Compound  Symmetry  Functional  Volume [Å³/atom]
Mg4Ga  Imma  r²SCAN  20.8